{"formula": "Mg5B4", "sg": "P-6m2", "xc": "r2SCAN", "net magnetization [μB/atom]": 0.0}
{"formula": "Cr2Mo2Te5", "sg": "P-1", "xc": "r²SCAN+rVV10", "remark": "the magnetic order is undecided", "net magnetization [μB/atom]": 0.8}
{"formula": "Cr3O4", "sg": "I41/amd", "xc": "r²SCAN+U", "remark": "the magnetic order is undecided", "net magnetization [μB/atom]": 0.0}
{"formula": "OsCu2Zn3", "sg": "Cmmm", "xc": "r2SCAN", "net magnetization [μB/atom]": 0.0}